{"formula": "amorphous ZnO-In2O3-SiO2 (molar ratio 60.8:17:22.2)", "xc": "r²SCAN+rVV10", "remark": "a learned potential made the glass; this method failed its lab check; its conductivities tend to be low", "thermal conductivity at 100 K from Allen-Feldman theory [W/(m·K)]": 0.412, "thermal conductivity at 150 K from Allen-Feldman theory [W/(m·K)]": 0.523, "thermal conductivity at 200 K from Allen-Feldman theory [W/(m·K)]": 0.595, "thermal conductivity at 250 K from Allen-Feldman theory [W/(m·K)]": 0.644, "thermal conductivity at 400 K from Allen-Feldman theory [W/(m·K)]": 0.721, "thermal conductivity at 500 K from Allen-Feldman theory [W/(m·K)]": 0.745}
{"formula": "amorphous Ta2O5-TiO2 (molar ratio 43.9:56.1)", "xc": "r²SCAN+rVV10", "remark": "a learned potential made the glass; this method failed its lab check; its conductivities tend to be low", "thermal conductivity at 600 K from Allen-Feldman theory [W/(m·K)]": 0.936}
{"formula": "amorphous (Y2O3)0.122(Al2O3)0.22(SiO2)0.658", "xc": "r²SCAN+rVV10", "remark": "a learned potential made the glass; this method failed its lab check; its conductivities tend to be low", "thermal conductivity at 100 K from Allen-Feldman theory [W/(m·K)]": 0.427, "thermal conductivity at 150 K from Allen-Feldman theory [W/(m·K)]": 0.601, "thermal conductivity at 200 K from Allen-Feldman theory [W/(m·K)]": 0.723, "thermal conductivity at 250 K from Allen-Feldman theory [W/(m·K)]": 0.810, "thermal conductivity at 400 K from Allen-Feldman theory [W/(m·K)]": 0.962, "thermal conductivity at 500 K from Allen-Feldman theory [W/(m·K)]": 1.02}
{"formula": "amorphous Si50N39H11 at 2.552 g/cm³", "xc": "r²SCAN+rVV10", "remark": "a learned potential made the glass; this method failed its lab check; its conductivities tend to be low", "thermal conductivity at 600 K from Allen-Feldman theory [W/(m·K)]": 1.14}
{"formula": "amorphous Ga2O3-SiO2 (molar ratio 73.9:26.1)", "xc": "r²SCAN+rVV10", "remark": "a learned potential made the glass; this method failed its lab check; its conductivities tend to be low", "thermal conductivity at 600 K from Allen-Feldman theory [W/(m·K)]": 0.959}
{"formula": "amorphous N24Si76 (ρ = 2.488 g/cm³)", "xc": "r²SCAN+rVV10", "remark": "a learned potential made the glass; this method failed its lab check; its conductivities tend to be low", "thermal conductivity at 600 K from Allen-Feldman theory [W/(m·K)]": 0.911}
{"formula": "amorphous TiO2-SiO2-HfO2 (37 mol% SiO2 and 24 mol% HfO2, balance TiO2)", "xc": "r²SCAN+rVV10", "remark": "a learned potential made the glass; this method failed its lab check; its conductivities tend to be low", "thermal conductivity at 600 K from Allen-Feldman theory [W/(m·K)]": 0.983}
{"formula": "amorphous Se47Te39P14", "xc": "r²SCAN+rVV10", "remark": "a learned potential made the glass; this method failed its lab check; its conductivities tend to be low", "thermal conductivity at 600 K from Allen-Feldman theory [W/(m·K)]": 0.133}